formula & functional & remark & minimum adsorbate–surface Ta–N distance [Å] & shortest Ta-Ta bond length at the adsorbate/surface interface [Å] & minimum adsorbate–surface Br–Ta distance [Å] & minimum adsorbate–surface N–Ta distance [Å] & longest tantalum-bromine bond length in the adsorbate [Å] & internal Br-H bond length of the adsorbate [Å] \\
\hline
Ta(HBr)NBr2 adsorbed on N-terminated ε-TaN(10-11) & rev-vdW-DF2 & some starts fell apart, so it may be short-lived & 2.00 & 2.89 & 2.70 & 2.10 & 2.74 & 1.47 \\